r2SCAN run on tetragonal Ag2CuTaS4 in P-42m, tetragonal finished: enthalpy of formation = -0.64 eV per atom
r2SCAN+D4 run on trigonal Al2CF2 in P-3m1, trigonal finished: net magnetic moment μ = 0.00 Bohr magnetons per atom
r2SCAN run on orthorhombic PtGeO4 in Fdd2, orthorhombic finished: ρ_calc = 9.09 g cm⁻³, atomisation energy per atom = 4.71 eV per atom
PBEsol, at 300 K with vibrations run on rhombohedral DyBO3 in R-3c, rhombohedral finished: PBEsol volume at 300 K including vibrational effects = 11.83 Å³ per atom
r2SCAN run on triclinic ScP3O8F2 in P1, triclinic finished: enthalpy of formation = -2.77 eV per atom
r2SCAN+D4 with independent particles and r2SCAN+D4's gap run on trigonal LuZnCCl in P-3m1, trigonal finished: high-frequency dielectric constant ε∞ in the independent-particle approximation = 7.09, spread of the absorption onset energy E_onset between polarisations = 0.60 eV
r2SCAN run on hexagonal YCu2 in P6/mmm, hexagonal finished: solar-weighted absorptance of a planar surface = 28 %, plasmonic FOM (−Re ε/Im ε) at 555 nm = 1.76, optical reflectance for 555 nm light = 74 %, visible light transmittance of a film 10 nm thick = 50 %, reflectivity difference ΔR between polarisations at λ = 555 nm = 11 points, ratio of the second-largest to the largest principal plasma energy = 1
r2SCAN+rVV10 run on monoclinic UB2O6 in C2, monoclinic finished: ρ_calc = 5.25 g cm⁻³, ΔE vs. competing phases = -12 meV atom⁻¹, atomisation energy per atom = 6.85 eV per atom; vs experiment: UB2O6 (C2/c): density = 5.1 g/cm³ (calculated from X-ray cell, X-ray diffraction)
r2SCAN run on tetragonal CoNiBeSi in P4/nmm, tetragonal finished: enthalpy of formation = -0.51 eV per atom
PBE0 run on wurtzite BP in P63mc, hexagonal finished: calculated band gap = 2.36 eV; vs experiment: BP (adamantine, F-43m): band gap = 2.0 eV (300 K)
PBEsol run on monoclinic NaLi3(BF4)4 in P2/m, monoclinic finished: net magnetic moment μ = 0.00 Bohr magnetons per atom
r2SCAN+rVV10 run on cubic CsPbCl3 in Pm-3m finished: ρ_calc = 4.16 g cm⁻³, ΔE vs. competing phases = 27 meV atom⁻¹, atomisation energy per atom = 3.37 eV per atom; vs experiment: density = 4.168 g/cm³ (cubic perovskite, 323 K, X-ray density)
phonons alone in r2SCAN, at 300 K run on hexagonal NaPt3B in P6/mmm, hexagonal finished: electron MFP at 300 K from r²SCAN = 18.4 nm
r2SCAN run on trigonal Ti3Re2Ni in P-3m1, trigonal (remark: the magnetic order is undecided) finished: net magnetic moment μ = 0.03 Bohr magnetons per atom
HSE06+D3 run on monoclinic Cd3PI2Br in Pm, monoclinic finished: net magnetic moment μ = 0.00 Bohr magnetons per atom
optB86b-vdW run on Sr2SBr2 in P-3m1 finished: V/N = 32.2 Å³ per atom
r2SCAN+rVV10 run on orthorhombic BaPdS2 in Cmcm, orthorhombic finished: calculated EP at the smallest direct gap = 0.00 eV
PBEsol run on B2 YZn finished: ρ(300 K) = 60.0 micro-ohm cm; vs experiment: resistivity = 30 μΩ cm (β' (ordered beta-brass type), single crystal, 298 K, approximate value)
PBEsol with the coupling to phonons run on tetragonal ZrTa3C4 in P4/mmm, tetragonal finished: Sommerfeld coefficient = 10.00 mJ/(mol K²)
r2SCAN run on rhombohedral Cs3AsO4 in R3m, rhombohedral finished: ρ_calc = 4.65 g cm⁻³, ΔE vs. competing phases = 36 meV atom⁻¹, atomisation energy per atom = 3.86 eV per atom
r2SCAN run on tetragonal BaGeN2 in I-42d, tetragonal finished: net magnetic moment μ = 0.00 Bohr magnetons per atom
r2SCAN run on cubic LiBaI3 in Pm-3m, cubic finished: net magnetic moment μ = 0.00 Bohr magnetons per atom
r2SCAN run on hexagonal SrNiSb in P-6m2, hexagonal finished: r2SCAN logarithmically averaged phonon energy ħω_log = 12.3 meV, λ⟨ω²⟩ (r2SCAN) = 65 meV²
r2SCAN run on AgAlSiTe4 in I-4 finished: enthalpy of formation = -0.29 eV per atom
r2SCAN run on trigonal Lu2O2S in P-3m1, trigonal, temperature: 300 finished: maximum directional lattice thermal conductivity at 300 K from the Boltzmann transport equation with r2SCAN = 17.05 W m-1 K-1, average lattice thermal conductivity κL at 300 K without isotope scattering (Boltzmann transport equation, r2SCAN) = 15.12 W m-1 K-1, Γ_4ph/Γ_total of heat-carrying phonons at 300 K (r2SCAN, BTE) = 5 %, phonon mean-free-path at a normalised accumulated thermal conductivity of 0.5 at 300 K (Peierls–Boltzmann equation, r²SCAN) = 55.9 nm
r2SCAN, of the electrons alone, at long wavelengths run on monoclinic KCu3S2 in C2/m, monoclinic finished: refractive index n = 2.680, birefringence = 0.574
DD-r2SCANH with spin-orbit coupling run on CsTaTeO6 in P312 finished: bandgap difference (lowest direct − fundamental, DD-r2SCANH) = 0.00 eV
r2SCAN+rVV10 run on tetragonal LiTlBi2 in P4/mmm, tetragonal finished: enthalpy of formation = -0.14 eV per atom
r2SCAN with independent particles and HSE06's gap run on cubic ordered Mg0.5Cd0.5O in Fd-3m, cubic, gap: HSE06, wavelength: 589, thickness: 500 finished: high-frequency dielectric constant ε∞ in the independent-particle approximation = 3.91
r2SCAN run on cubic NaPd3O4 in Pm-3n, cubic finished: ρ_calc = 7.42 g cm⁻³, ΔE vs. competing phases = -56 meV atom⁻¹, atomisation energy per atom = 3.98 eV per atom, density of states at the Fermi energy = 0.31 per eV per atom
r2SCAN+rVV10 run on orthorhombic Sr2Sn in Pnma, orthorhombic finished: hole effective mass in the heaviest direction = 1.88 m_e, VB1–VB2 splitting at the VBM = 0.26 eV, smallest vertical gap to the next band up among states near the conduction band edge = 0.56 eV, smallest energy separation to the next band among states near the valence band maximum = 0.17 eV, mean effective mass m* of the heavier charge carrier = 0.46 m_e, electron vs. hole anisotropy contrast = 37.1
r2SCAN run on orthorhombic CsKAu in Pnma, orthorhombic finished: V/N = 43.3 Å³ per atom